Within r2SCAN, ReSi₂V₅ in P4̄m2, No. 115 (species: CH4 O2) is found to have an energy release (−ΔE) on reactive uptake of CH₄ of 0.53 eV per molecule, a gravimetric CH₄ uptake in the first step of 1.5 %, an energy release (−ΔE) on reactive uptake of O₂ of 8.22 eV per molecule and a gravimetric O₂ uptake in the first step of 16.7 %.